Calculated properties

Formula & Functional & Breaking N-H bond distance at the TS [Å] & Magnitude of the imaginary frequency at the transition state in the rigid-slab approximation [cm^-1] & net charge on the adsorbate at the saddle point (Bader partitioning) [e] & ZPE(TS) − ZPE(reactant state) [eV] \\
\hline
the reaction CH3NH2* → CH3NH* + H* on Ru(10-11) & rev-vdW-DF2 & 1.41 & 1137 & -0.10 & -0.19 \\